AsGa, Mn-on-Ga substitution (Mn_Ga), charge 0, spin 2, about C3v symmetry, nucleus: As with 3 Ga at 2.43 to 2.44 Å and 1 Mn at 2.50 Å, 2.5 Å from the atom with the most spin, mean of 3 alike / r2SCAN on HSE06 geometries / quadrupole coupling eQVzz/h of ⁷⁵As: -82.8 MHz / net spin on the atom (in its Voronoi cell): -0.014 electrons